First-principles data

| Compound | Space group | Theory | Remark | Result |
|---|---|---|---|---|
| MgSr | Pm-3m | LDA | - | energy of formation -0.08 eV/atom |
| orthorhombic Hf4Mn | Ibam | AM05 | doubtful: the smearing may have much effect on the result | net moment 0.04 μB/atom |